At the r2SCAN+rVV10 level, a ZrSSe (S-Zr-Se from the bottom) on GaSe bilayer in AbbA CaB stacking (site order bottom to top, uppercase = anion, coherently strained layers) (remark: not checked against measurements) shows an energy relative to AbbA BcA stacking of 13.27 meV per unit cell, an interlayer spacing between the facing atomic planes of 3.220 Å, an electrostatic potential step (vacuum above minus below) of -71.1 mV, an interlayer shear mode of rigid layers of 11.8 cm-1, an interlayer breathing mode of rigid layers of 28.0 cm-1 and an electron transfer from the lower layer to the upper of 0.05 ×10¹² cm⁻².